r2SCAN gives a neutral vacancy on the copper sublattice in MnAu₅Cu (P4/mmm) (28-atom cell, μ_i = μ_i(pure element)) a formation energy of 0.49 eV.
PET-OMat-S (machine-learned potential) gives CuSn₂ (Fm-3m) a volume of 22.9 Å³ per atom.